r2SCAN predicts that AlIr<sub>5</sub>Nb<sub>4</sub> in P4/mmm, No. 123 has a V<sub>zz</sub> at the Al nucleus of -0.33 ×10²¹ V/m², an asymmetry parameter η of the Al EFG tensor of 0.00, a magnitude of the Al quadrupole coupling constant of 1.15 MHz and a highest nuclear quadrupole resonance frequency of aluminum of 0.346 MHz.